{"compound": "cubic InP", "space_group": "F4̄3m", "system": "Ga substituting for In at the In core of a 90° Shockley partial, Burgers vector 1/6⟨112⟩, line along ⟨110⟩, glide plane (111), core structure: glide set, with the double-period reconstruction, one defect per 16.7 Å of line", "method": "HSE06 on r2SCAN geometries", "remark": "the same calculation in r2SCAN missed its lab check in Si", "binding energy to the dislocation (positive = attractive) at a Fermi level 0.82 eV above the VBM [eV]": 0.21, "binding energy to the dislocation (positive = attractive) at a Fermi level 1.35 eV above the VBM [eV]": 0.17}
{"compound": "hexagonal SiC", "space_group": "P6₃mc", "system": "Si_C at the Si core of the vacancy-type Frank partial, polytype 4H, Burgers vector b = 1/4[0001], line sense ⟨11-20⟩, fault lying in (0001), best core structure located, defects 12.3 Å apart along the core", "method": "dielectric-dependent r2SCAN hybrid on r2SCAN geometries", "remark": "the same calculation in r2SCAN missed its lab check in Si; the clean core has a lower form, which was corrected for; the core shifts or is rebuilt, so it depends on the defects' spacing", "dislocation binding energy of the defect with charge 0, positive if attractive [eV]": 4.19}
{"compound": "cubic GaAs", "space_group": "F4̄3m", "system": "S_As at the As core of the Frank partial bounding an intrinsic stacking fault, b = 1/3⟨111⟩, ξ = ⟨110⟩, SF plane (111), best core geometry from the search, supercell length 16.0 Å per defect along the line", "method": "dielectric-dependent r2SCAN hybrid on r2SCAN geometries", "remark": "the same calculation in r2SCAN missed its lab check in Si; the clean core has a lower form, which was corrected for; includes the potential of a charged line, which depends on the cell", "dislocation binding energy of the defect with charge +1, positive if attractive [eV]": 0.87}
{"compound": "Ge", "space_group": "Fd-3m", "system": "Hf on Ge's site at the 90° Shockley partial, Burgers vector 1/6⟨112⟩, line along ⟨110⟩, glide plane (111), core structure: glide set, with the double-period reconstruction, one defect per 16.1 Å of line", "method": "HSE06 on r2SCAN geometries", "remark": "the same calculation in r2SCAN missed its lab check in Si; an electronic state is unsure", "binding energy to the dislocation (positive = attractive) at a Fermi level 0.04 eV above the VBM [eV]": 1.36, "binding energy to the dislocation (positive = attractive) at a Fermi level 0.61 eV above the VBM [eV]": 1.56}
{"compound": "cubic Si", "space_group": "Fd3̄m", "system": "Re_Si at the 90° Shockley partial, Burgers vector 1/6⟨112⟩, line along ⟨110⟩, glide plane (111), core structure: glide set, with the double-period reconstruction, one defect per 15.4 Å of line", "method": "dielectric-dependent r2SCAN hybrid on r2SCAN geometries", "remark": "the same calculation in r2SCAN missed its lab check", "dislocation binding energy of the defect with charge -1, positive if attractive [eV]": 0.90}
{"compound": "GaP", "space_group": "F-43m", "system": "Ni on Ga's site at the perfect screw dislocation, Burgers vector 1/2⟨110⟩, line along ⟨110⟩, core structure: glide set, reconstructed with a double period, one defect per 15.4 Å of line", "method": "HSE06 on r2SCAN geometries", "remark": "the same calculation in r2SCAN missed its lab check in Si", "binding energy to the dislocation (positive = attractive) at a Fermi level 0.4 eV above the VBM [eV]": 1.09, "binding energy to the dislocation (positive = attractive) at a Fermi level 1.74 eV above the VBM [eV]": 0.76}
{"compound": "GaSb", "space_group": "F-43m", "system": "Zn on Ga's site at the Ga core of the 30° Shockley partial, Burgers vector 1/6⟨112⟩, line along ⟨110⟩, glide plane (111), core structure: glide set, with its core atoms paired along the line, one defect per 17.3 Å of line", "method": "HSE06 on r2SCAN geometries", "remark": "the same calculation in r2SCAN missed its lab check in Si; includes the potential of a charged line, which depends on the cell; an electronic state is unsure", "binding energy to the dislocation (positive = attractive) at a Fermi level 0.1 eV above the VBM [eV]": 0.44, "binding energy to the dislocation (positive = attractive) at a Fermi level 0.69 eV above the VBM [eV]": 0.02}